N2 interstitial in amorphous InGaZnO4 with a low mass density of 5.53 g cm⁻³, mean across sites adjacent to voids by HSE06 + transition-state theory with r²SCAN prefactors (remark: a learned potential made the glass; not checked against measurements; a lower hop is often missed; one hop doesn't show how mobile it is) => lg of the lowest-barrier N2 hop rate in s⁻¹ at 100 °C and charge 0 -13.9, lg of the lowest-barrier N2 hop rate in s⁻¹ at 250 °C and charge 0 -6.7, lg of the lowest-barrier N2 hop rate in s⁻¹ at 400 °C and charge 0 -2.8
a-In-Zn-O (In:Zn = 2:1) containing an H_i defect, mean value over the sites by HSE06 (relaxed in HSE06) + transition-state theory with r²SCAN prefactors (remark: a learned potential made the glass; not checked against measurements; leaves out hops that are too fast for the theory, which lowers the mean) => log10(k/s⁻¹) for the lowest-barrier proton transfer between O atoms at 400 °C, q = +1 8.1
fluorine substituting for oxygen in amorphous indium zinc oxide with In:Zn = 1:1, mean value over the sites by r²SCAN + transition-state theory (remark: a learned potential made the glass; not checked against measurements; a lower hop is often missed; one hop doesn't show how mobile it is) => log10 of the lowest-barrier hop rate per second, charge +1, F moving to another site, at 100 °C -10.1, log10 of the lowest-barrier hop rate per second, charge +1, F moving to another site, at 250 °C -3.5, log10 of the lowest-barrier hop rate per second, charge +1, F moving to another site, at 400 °C 0.2
one H trapped in an O vacancy in amorphous SnO2, mean value over the sites by r²SCAN + transition-state theory (remark: a learned potential made the glass; not checked against measurements; in r2SCAN it would probably ionise first at some sites) => log10 of the jump rate in Hz at 100 °C, lowest-barrier H hop between metal neighbours, charge state +1 -7.2, log10 of the jump rate in Hz at 250 °C, lowest-barrier H hop between metal neighbours, charge state +1 -1.3, log10 of the jump rate in Hz at 400 °C, lowest-barrier H hop between metal neighbours, charge state +1 1.9
Cl interstitial in 1:1:4 (In:Ga:Zn) amorphous In-Ga-Zn oxide, mean value over the sites by r²SCAN + transition-state theory (remark: a learned potential made the glass; not checked against measurements; a lower hop is often missed; one hop doesn't show how mobile it is) => log10 of the lowest-barrier hop rate per second, charge -1, Cl moving to another site, at 100 °C -8.2, log10 of the lowest-barrier hop rate per second, charge -1, Cl moving to another site, at 250 °C -2.4, log10 of the lowest-barrier hop rate per second, charge -1, Cl moving to another site, at 400 °C 0.8
a-In-Ta-O (In:Ta = 5:1) containing an H_i defect, mean value over the sites by DD-PBE0 + transition-state theory with r²SCAN prefactors (remark: a learned potential made the glass; not checked against measurements; in r2SCAN it would probably ionise first at most sites) => log10 of the jump rate in Hz at 100 °C, lowest-barrier H hop between metal neighbours, charge state -1 0.1, log10 of the jump rate in Hz at 250 °C, lowest-barrier H hop between metal neighbours, charge state -1 3.9, log10 of the jump rate in Hz at 400 °C, lowest-barrier H hop between metal neighbours, charge state -1 6.0
hydrogen-occupied oxygen vacancy (one H) in a-In-Ga-Zn-O, metal atomic ratio In:Ga:Zn = 3:2:1, mean value over the sites by DD-PBE0 + transition-state theory with r²SCAN prefactors (remark: a learned potential made the glass; not checked against measurements; in r2SCAN it would probably ionise first at some sites) => log10 of the jump rate in Hz at 100 °C, lowest-barrier H hop between metal neighbours, charge state +1 -7.6, log10 of the jump rate in Hz at 250 °C, lowest-barrier H hop between metal neighbours, charge state +1 -1.6
F interstitial in 3:1:1 (In:Ga:Zn) amorphous In-Ga-Zn oxide, mean value over the sites by r²SCAN + transition-state theory (remark: a learned potential made the glass; not checked against measurements; a lower hop is often missed; one hop doesn't show how mobile it is) => log10 of the lowest-barrier hop rate per second, charge -1, F moving to another site, at 100 °C 1.3, log10 of the lowest-barrier hop rate per second, charge -1, F moving to another site, at 250 °C 4.6, log10 of the lowest-barrier hop rate per second, charge -1, F moving to another site, at 400 °C 6.5
an O vacancy in amorphous In-La oxide (In:La = 5:1), mean over sites by r²SCAN + transition-state theory (remark: a learned potential made the glass; not checked against measurements; leaves out hops that are too fast for the theory, which lowers the mean) => common logarithm of the vacancy jump frequency in s⁻¹ over the lowest barrier, charge state +2, at 100 °C 7.0, common logarithm of the vacancy jump frequency in s⁻¹ over the lowest barrier, charge state +2, at 250 °C 8.7
missing oxygen atom in amorphous In-Ga-Zn oxide with In, Ga and Zn in the atomic ratio 2:3:1, mean value over the sites by HSE06 (relaxed in HSE06) + transition-state theory with r²SCAN prefactors (remark: a learned potential made the glass; not checked against measurements; leaves out hops that are too fast for the theory, which lowers the mean) => common logarithm of the vacancy jump frequency in s⁻¹ over the lowest barrier, charge state +2, at 400 °C 7.8
O interstitial in 4:1:1 (In:Ga:Zn) amorphous In-Ga-Zn oxide, mean value over the sites by HSE06 (relaxed in HSE06) + transition-state theory with r²SCAN prefactors (remark: a learned potential made the glass; not checked against measurements; it may sooner change its charge at most sites; a lower hop is often missed) => log₁₀(k/s⁻¹) for the lowest-barrier hop of the excess oxide ion, q = -2, 100 °C 0.4, log₁₀(k/s⁻¹) for the lowest-barrier hop of the excess oxide ion, q = -2, 250 °C 4.1, log₁₀(k/s⁻¹) for the lowest-barrier hop of the excess oxide ion, q = -2, 400 °C 6.1
missing oxygen atom in amorphous In-Al-Zn oxide with In, Al and Zn in the atomic ratio 3:1:2, mean value over the sites by HSE06 (relaxed in HSE06) + transition-state theory with r²SCAN prefactors (remark: a learned potential made the glass; not checked against measurements; leaves out hops that are too fast for the theory, which lowers the mean) => common logarithm of the vacancy jump frequency in s⁻¹ over the lowest barrier, charge state +2, at 400 °C 8.0
interstitial H in amorphous In-W oxide (In:W = 14:1), mean over sites by r²SCAN + transition-state theory (remark: a learned potential made the glass; not checked against measurements; in r2SCAN it would probably ionise first at most sites) => log10 of the jump rate in Hz at 100 °C, lowest-barrier H hop between metal neighbours, charge state -1 0.9, log10 of the jump rate in Hz at 250 °C, lowest-barrier H hop between metal neighbours, charge state -1 4.4, log10 of the jump rate in Hz at 400 °C, lowest-barrier H hop between metal neighbours, charge state -1 6.4
H interstitial in 4:1:1 (In:Sn:Zn) amorphous In-Sn-Zn oxide, mean value over the sites by DD-PBE0 + transition-state theory with r²SCAN prefactors (remark: a learned potential made the glass; not checked against measurements; leaves out hops that are too fast for the theory, which lowers the mean) => log10(k/s⁻¹) for the lowest-barrier proton transfer between O atoms at 400 °C, q = +1 9.1
two H at a single O vacancy site in amorphous In Ga oxide with In and Ga in the atomic ratio 1:5, mean value over the sites by HSE06 (relaxed in HSE06) + transition-state theory with r²SCAN prefactors (remark: a learned potential made the glass; not checked against measurements) => log10 of the per-second rate, lowest barrier, for 2 M–H → M–H + hydroxyl at charge 0 and 100 °C -1.0, log10 of the per-second rate, lowest barrier, for 2 M–H → M–H + hydroxyl at charge 0 and 250 °C 3.0, log10 of the per-second rate, lowest barrier, for 2 M–H → M–H + hydroxyl at charge 0 and 400 °C 5.3
chlorine substituting for oxygen in amorphous indium gallium oxide with In:Ga = 1:2, mean value over the sites by HSE06 (relaxed in HSE06) + transition-state theory with r²SCAN prefactors (remark: a learned potential made the glass; not checked against measurements; a lower hop is often missed; one hop doesn't show how mobile it is) => log10 of the lowest-barrier hop rate per second, charge +1, Cl moving to another site, at 100 °C -12.7, log10 of the lowest-barrier hop rate per second, charge +1, Cl moving to another site, at 250 °C -5.2, log10 of the lowest-barrier hop rate per second, charge +1, Cl moving to another site, at 400 °C -1.0
a-In-Hf-O (In:Hf = 5:1) containing an H_i defect, mean value over the sites by r²SCAN + transition-state theory (remark: a learned potential made the glass; not checked against measurements; in r2SCAN it would probably ionise first at some sites) => log10 of the jump rate in Hz at 100 °C, lowest-barrier H hop between metal neighbours, charge state -1 1.4, log10 of the jump rate in Hz at 250 °C, lowest-barrier H hop between metal neighbours, charge state -1 4.8, log10 of the jump rate in Hz at 400 °C, lowest-barrier H hop between metal neighbours, charge state -1 6.7
V_O in amorphous In-Y-O (In:Y = 5:1 at. ratio), mean value over the sites by HISS + transition-state theory with r²SCAN prefactors (remark: a learned potential made the glass; not checked against measurements) => common logarithm of the vacancy jump frequency in s⁻¹ over the lowest barrier, charge state +2, at 100 °C 3.2, common logarithm of the vacancy jump frequency in s⁻¹ over the lowest barrier, charge state +2, at 250 °C 6.0, common logarithm of the vacancy jump frequency in s⁻¹ over the lowest barrier, charge state +2, at 400 °C 7.5
two H at a single O vacancy site in amorphous In Zn oxide with In and Zn in the atomic ratio 1:5, mean value over the sites by DD-PBE0 + transition-state theory with r²SCAN prefactors (remark: a learned potential made the glass; not checked against measurements; in r2SCAN it would probably ionise first at some sites; a larger cell would probably lower r2SCAN's barrier at most sites) => log10 of the rate per second for two metal-bound H converting to H2, lowest-barrier path, charge 0, at 250 °C 0.3
Cl occupying the oxygen site in amorphous 2:2:1 In-Ga-Zn oxide, mean value over the sites by HSE06 (relaxed in HSE06) + transition-state theory with r²SCAN prefactors (remark: a learned potential made the glass; not checked against measurements; a lower hop is often missed; one hop doesn't show how mobile it is) => log10 of the lowest-barrier hop rate per second, charge +1, Cl moving to another site, at 100 °C -2.2, log10 of the lowest-barrier hop rate per second, charge +1, Cl moving to another site, at 250 °C 2.3, log10 of the lowest-barrier hop rate per second, charge +1, Cl moving to another site, at 400 °C 4.8
an O vacancy in amorphous In-Ga-Zn oxide (In:Ga:Zn = 2:1:2), mean over sites by HISS + transition-state theory with r²SCAN prefactors (remark: a learned potential made the glass; not checked against measurements) => common logarithm of the vacancy jump frequency in s⁻¹ over the lowest barrier, charge state +2, at 100 °C 3.7, common logarithm of the vacancy jump frequency in s⁻¹ over the lowest barrier, charge state +2, at 250 °C 6.4
O interstitial in 3:1:2 (In:Ga:Zn) amorphous In-Ga-Zn oxide, mean value over the sites by HSE06 + transition-state theory with r²SCAN prefactors (remark: a learned potential made the glass; not checked against measurements; it may sooner change its charge at most sites; a lower hop is often missed) => log10 of the lowest-barrier rate, s⁻¹, for relocating the O-O bond onto another O pair, charge state 0, T = 100 °C -5.5, log10 of the lowest-barrier rate, s⁻¹, for relocating the O-O bond onto another O pair, charge state 0, T = 250 °C -0.2, log10 of the lowest-barrier rate, s⁻¹, for relocating the O-O bond onto another O pair, charge state 0, T = 400 °C 2.8
H at an O vacancy site in amorphous In Ga oxide with In and Ga in the atomic ratio 1:1, mean value over the sites by DD-PBE0 + transition-state theory with r²SCAN prefactors (remark: a learned potential made the glass; not checked against measurements; in r2SCAN it would probably ionise first at some sites) => log10 of the jump rate in Hz at 100 °C, lowest-barrier H hop between metal neighbours, charge state +1 -7.3, log10 of the jump rate in Hz at 250 °C, lowest-barrier H hop between metal neighbours, charge state +1 -1.4
H interstitial in 1:1:1 (In:Sn:Zn) amorphous In-Sn-Zn oxide, mean value over the sites by r²SCAN + transition-state theory (remark: a learned potential made the glass; not checked against measurements; leaves out hops that are too fast for the theory, which lowers the mean) => log10(k/s⁻¹) for the lowest-barrier proton transfer between O atoms at 100 °C, q = +1 4.7, log10(k/s⁻¹) for the lowest-barrier proton transfer between O atoms at 250 °C, q = +1 7.1, log10(k/s⁻¹) for the lowest-barrier proton transfer between O atoms at 400 °C, q = +1 8.5